DFT results

- PbSnO2 (space group P4/nmm, #129), sheet, layer number N = 1: rev-vdW-DF2 mean distance to the nearest neighbour 2.277 Å, height between the outermost atoms 2.409 Å, lattice constant a 3.895 Å